Computed values

* CrVMoO7 (space group P-1), (100) surface, on: anion: r2SCAN+U adsorption energy of H on an anion -0.54 eV
* LiBiS2 (space group R-3m): r2SCAN+rVV10 shear modulus 29 GPa, Young's modulus 72 GPa
* YCrO3 (space group Pnma), (121) surface: r2SCAN+U surface energy 1.7 J/m2
* rock-salt indium arsenide (space group Fm-3m), S interstitial defect: r²SCAN change of the cell's net moment with one S atom added 0.00 μB